Computed values

trigonal C1 Ga1 Ta1 Ti1 (P-3m1, trigonal) (-1.5% biaxial strain in the (0001) plane) was studied in HSE06 hybrid DFT, where its lowest ω<sub>opt</sub>(Γ) (< 0 if imaginary) equals 79.93 cm-1.
Within DFT (PBEsol), MgCuZn (I4mm) is found to have a volume of 14.7 A^3/atom.
Within DFT (PBEsol), cubic Au1 Cu1 Mg1 Sn1 (F-43m, cubic) is found to have a volume of 17.6 A^3/atom.
Al3Ga2NPAs3 (Cm) was studied in HSE06 hybrid DFT, where its direction-averaged hole mass m<sub>h</sub> (harmonic mean) equals 0.394 mₑ and its mixing enthalpy with respect to Cm Ga<sub>5</sub>NPAs<sub>3</sub> and Cm Al<sub>5</sub>NPAs<sub>3</sub> equals 41.85 meV atom⁻¹.
cubic TiTe<sub>2</sub> (titanium(IV) telluride) (Fd-3m, cubic) was studied in LDA (VWN), where its DOS within ~0.4 eV of E<sub>F</sub> equals 0.574 states/eV per atom.
Within HISS, cubic Al1 Co2 Si1 (Fm-3m, cubic) is found to have a theoretical bandgap energy of 0.00 eV.
tetragonal Ga2 In1 P3 (I-4m2, tetragonal) (-1.2% biaxial strain in the (001) plane) was studied in PBEsol+D3, where its volume equals 21.5 A^3/atom.
Within DFT-LDA, CdI2-type hafnium(IV) selenide (-0.75% biaxial strain in the (0001) plane) is found to have a volume of 22.9 A^3/atom.